DFT results

Crystal & Case & Theory & Minimum Zr-Ge distance between adsorbate Zr and surface Ge [Å] & Minimum Cl-Ge distance between adsorbate Cl and surface Ge [Å] & Maximum change in Zr–Cl bond length upon adsorption [Å] \\
\hline
clean p(2×2) Ge(100) with tilted (buckled) surface dimers and adsorbed ZrCl$_{4}$ & adsorbed as the whole molecule, 0.78 per square nanometre & r2SCAN+rVV10 & 2.74 & 2.50 & 0.189 \\